Computed values

Crystal	Case	Theory	Result
second transition state in the aqueous oxidation of the Si-Si bond of Si(OH)-Si at a corner of a ten-atom cage cut from silicon and capped with H, as on a (111) face (a cluster model of silicon) by H2O2 with HCl	3 further explicit waters, etchant at 1 mol/L, its parts already together, multistep oxidation; at this point: Si-O forms, Si-Si breaks, O-O breaks and H transfer	ωB97M-V/SMD//B3LYP-D4	WBI(Si–Si_leaving) 0.75; IAO charge on the central Si atom 0.82 e; IAO charge q(Si) of the leaving atom 0.18 e
first transition state for oxidising the Si-Si bond of the cluster Si(OH)3-Si(SiH3)3 (modelling silicon) with H2O2 in water	3 further explicit waters, etchant at 1 mol/L, multistep oxidation; at this point: Si-O forms and H transfer	ωB97M-V/SMD//B3LYP-D4	WBI(Si–Si_leaving) 0.83; IAO charge on the central Si atom 1.55 e; IAO charge q(Si) of the leaving atom -0.27 e; Si-O WBO (bond being formed) 0.37